Computed values

compound & space group & case & functional & remark & result \\
\hline
monoclinic HfO2 & P21/c & S on O's site next to Si on Hf's site, charge -1, spin 1/2, on the O site with 4 Hf at a mean 2.20 Å, about C1 symmetry, nucleus: O with 3 Hf at 2.04 to 2.18 Å, 4.84 Å from the atom with the most spin & HSE06 hybrid DFT & this charge is never the stable one & ¹⁷O A$_{iso}$ -10.5 MHz; uniaxial hyperfine constant b of the oxygen-17 nucleus (A∥ = a + 2b) -2.60 MHz; ¹⁷O quadrupole coupling constant 1.06 MHz; EFG asymmetry (V$_{xx}$ − V$_{yy}$)/V$_{zz}$ 0.59; net spin within the atom's Voronoi cell 0.026 electrons; PAW-sphere s spin population of the atom 0.001 electrons \\
alpha-aluminum(III) oxide & R$\bar{3}$c, no. 167 & substitutional yttrium on the aluminum site adjacent to substitutional yttrium on the aluminum site, charge +2, spin 1, about C1 symmetry, nucleus: O with 3 Al at 1.89 to 2.01 Å and 1 Y at 2.52 Å, 7.33 Å from the atom with the most spin & PBEsol on HSE06 geometries & - & ¹⁷O A$_{iso}$ -12.5 MHz; uniaxial hyperfine constant b of the oxygen-17 nucleus (A∥ = a + 2b) -34.9 MHz; ¹⁷O quadrupole coupling constant -6.42 MHz; net spin within the atom's Voronoi cell 0.445 electrons \\